First-principles data

With r2SCAN, we obtain for cubic Ba₂HfO₆Pd (space group Fm3̄m) a Ba-site V_zz of 0.00 ×10²¹ V/m², a Pd-site V_zz of 0.00 ×10²¹ V/m², a Hf-site V_zz of 0.00 ×10²¹ V/m², an O-site V_zz of 12.1 ×10²¹ V/m², a (V_xx − V_yy)/V_zz at the O site of 0.00 and a size of the O NMR quadrupolar coupling C_Q of 7.47 MHz.
With r2SCAN+rVV10, we obtain for rhombohedral PS₂Zr₂ (space group R3̄m) a S-site V_zz of 0.09 ×10²¹ V/m², a (V_xx − V_yy)/V_zz at the S site of 0.00, a size of the S NMR quadrupolar coupling C_Q of 0.148 MHz and a S NQR frequency ν_NQR (highest line) of 0.074 MHz.
Calculations on PuO3 (space group Pm-3m) with r2SCAN+U yield an O-site V_zz of 7.47 ×10²¹ V/m², a (V_xx − V_yy)/V_zz at the O site of 0.42, a size of the O NMR quadrupolar coupling C_Q of 4.63 MHz and an O NQR frequency ν_NQR (highest line) of 1.34 MHz.
Calculations on InAl2F9 (space group P321) with r2SCAN yield an In-site V_zz of -6.87 ×10²¹ V/m², a (V_xx − V_yy)/V_zz at the In site of 0.00, a size of the In NMR quadrupolar coupling C_Q of 128 MHz, an In NQR frequency ν_NQR (highest line) of 21.4 MHz, an Al-site V_zz of -0.05 ×10²¹ V/m² and a (V_xx − V_yy)/V_zz at the Al site of 0.00.